First-principles data

| formula | space group | system | functional | remark | result |
|---|---|---|---|---|---|
| Y2MnNi3P4 | P-4m2 | - | r2SCAN | - | number of electrons in occupied 4d states per Y atom 2.3; number of electrons in occupied 3d states per Mn atom 5.8; centre of gravity of the occupied Mn 3d states with respect to the Fermi energy -2.83 eV; number of electrons in occupied 3d states per Ni atom 8.9; centre of gravity of the occupied Ni 3d states with respect to the Fermi energy -2.75 eV; number of electrons in occupied 3p states per P atom 3.8 |
| Ta2NbRu | Fm-3m | 99Ru Mössbauer spectrum | r2SCAN | - | Ru Mössbauer isomer shift with respect to ruthenium metal 0.04 mm/s; e²qQ for Ru 0.00 mm/s |
| ZrNiPdSn | F-43m | - | r2SCAN | - | Im ε_inter at ħω = 0.5 eV 22; Im ε_inter at ħω = 0.75 eV 21; Im ε_inter at ħω = 1 eV 25; Im ε_inter at ħω = 1.25 eV 20; Im ε_inter at ħω = 1.5 eV 16; Im ε_inter at ħω = 2 eV 16 |
| BaSrCrAmO6 | C2/c | - | r2SCAN+U | - | electron band mass 2.30 m_0 |
| Ba2Co2As2N | P-1 | - | r2SCAN | metallic, and in good metals electrons carry most of the heat | K/G 1.72; longitudinal acoustic velocity 4.03 km s⁻¹; transverse sound velocity 2.31 km s⁻¹; average acoustic velocity 2.56 km s⁻¹; Θ_D 275 K; minimum phonon thermal conductivity 0.63 W/m-K |
| TaZn2 | Fd-3m | - | r2SCAN | - | optical dielectric constant (real part, 633 nm) 0.27; ε_2 at 633 nm 18 |
| NaPuWO4(SO4) | I-4 | - | r2SCAN | - | net magnetic moment μ 0.42 μ_B/atom |
| PbSiSe3 | C2/m | - | r2SCAN+rVV10 | - | Bader volume averaged over Pb sites 29.1 Å3; Bader volume averaged over Si sites 8.2 Å3; Bader volume averaged over Se sites 33.6 Å3 |